We ran r²SCAN on the (100) surface of GdCuS2 (P21/c) (12.5 Å film) and found that its specific surface energy is 1.00 J/m2.

When HfZrIr2W2 (Imm2) is calculated with HSE12s, the volume per atom is 17.3 Å3/atom.